First-principles data

Q: What does vdW-DF-cx+U give for GdLaO6V2 (P4/mmm) (remark: not the ground state)?
A: The largest on-site spin moment is 6.907 μB.

Task: estimate the DFT-r2SCAN result for CoNiO3 (R-3).
Answer: largest on-site spin moment 1.580 μB

Q: What does HSE03 give for CuO2Zn (P-6m2)?
A: The largest on-site spin moment is 0.149 μB.

Task: estimate the DFT-r2SCAN result for Li2O6OsTa (R3).
Answer: largest on-site spin moment 1.386 μB

Task: estimate the DFT-r2SCAN result for RbNi2F6 (C2/c).
Answer: largest on-site spin moment 2.100 μB

Q: What does r2SCAN+rVV10 give for FeLi2P2S6 (P312)?
A: The largest on-site spin moment is 3.467 μB.

Task: estimate the PBE+U result for BKMnO3 (P63/mmc).
Answer: largest on-site spin moment 4.630 μB

Q: What does DFT-PBE give for Co12P4Sb3Zn2 (P-6)?
A: The largest on-site spin moment is 0.340 μB.

Task: estimate the DFT-PBE result for B2Co9Fe4Y3 (P6/mmm).
Answer: largest on-site spin moment 2.570 μB

Task: estimate the HSEsol result for CdMnSSe (Cm).
Answer: largest on-site spin moment 4.400 μB

Task: estimate the DFT-r2SCAN result for lacunar spinel AlMo4S8 (F-43m) (+1.5% isotropic strain within the (001) plane).
Answer: largest on-site spin moment 0.171 μB

Q: What does AM05 give for cubic rubidium manganese fluoride (+2% isotropic strain within the (001) plane)?
A: The largest on-site spin moment is 4.522 μB, the energy relative to the unstrained structure is 4.450 meV atom⁻¹ and the mean in-plane normal stress in the tension-positive convention is 2.227 GPa.

Q: What does DFT-r2SCAN give for CrF2O3W (P21/m)?
A: The largest on-site spin moment is 3.690 μB.

Q: What does r2SCAN+rVV10 give for rutile NiF2 (P42/mnm)?
A: The largest on-site spin moment is 1.704 μB.
Experiment gives NiF2 (P42/mnm) an ordered moment of 2 μB (tetragonal, for Ni, 23 K).

Q: What does DFT-PBEsol give for AsCe2N (P3m1)?
A: The largest on-site spin moment is 0.796 μB.

Q: What does DFT-r2SCAN give for Fe2O14Sr5V3 (P-3m1)?
A: The largest on-site spin moment is 3.630 μB.